| Crystal | System | Method | Remark | Result |
|---|---|---|---|---|
| alpha-Al₂O₃ | Ge_Al-Va_Al pair, charge -1, spin 1/2, about C1 symmetry, nucleus: Al with 6 O at 1.83 to 1.96 Å, 1.87 Å from the atom with the most spin | DD-PBE0 on HSE06 geometries | - | quadrupole coupling constant CQ(²⁷Al) -1.96 MHz; site spin magnetisation (Voronoi-cell integration) -0.007 electrons |
| CH₂NH₂_ads on ruthenium (101̄1) | - | rev-vdW-DF2 | this method missed its lab check | formation energy w.r.t. CH₄(g) + NH₃(g) + H₂(g) -0.11 eV |